[LAK on r2SCAN geometries] InGaZnO4 (amorphous, low density, 5.53 g/cm³), In atom (bonded to 6 O at 2.11 to 2.32 Å), quenched structure 1, no defects (remark: such values missed their lab check, which had only other elements; a learned potential made the glass): quadrupole coupling C_Q of ¹¹⁵In = -156 MHz
[RPBE//r2SCAN+rVV10] a-SiO2 with 4.1 OH/nm², etch step (*O)3Si(OH) + H2O(g) → (*O)2Si(OH)2 + *OH (H2O breaking the Si-O back bond), initial first coordination shell of one Si: four O neighbors at 1.60, 1.63, 1.64, 1.64 Å, in-plane cell area 1.45 nm² (remark: not checked against measurements; one patch of a glass that a learned potential made; one site of one small amorphous model; the surface is metastable, as it has a lower form): adsorption energy before reaction (negative if bound) = -0.24 eV, reaction energy (from the separated reactants to the product) = -0.60 eV, reaction energy (from the separated reactants to the product, at the best site found) = -0.84 eV
[rev-vdW-DF2] the reaction CH3C(CH2)CH3* → CH3C(CH)CH3* + H* on Ru(0001): C-H distance in the transition state (breaking bond) = 1.57 Å, magnitude of the transition state's imaginary frequency (rigid slab) = 819 cm-1, net Bader charge on the adsorbate in the transition state = -0.37 e, zero-point correction to the forward barrier = -0.13 eV
[r2SCAN+rVV10] SiMe3Cl adsorbed on bare monoclinic HfO2(-111), coverage 0.76 per nm², reacted: split into SiC3H9 (on O) and Cl (on Hf), 1 Si-Cl bond opened (remark: not checked against measurements; other products may be lower): reactive adsorption energy from the gas (negative if exothermic) = -2.52 eV